Computed values

formula; symmetry; system; theory; calculated Eg [eV]
monoclinic Y6N3S2O; C2/m, #12; keeping the Sc6N3S2O lattice; HSE12s+SOC; 0.00
tetragonal AgCuSc2Se4; I-42m, #121; [001] axis strained by +1.5%, remaining dimensions unchanged; HISS+SOC; 2.66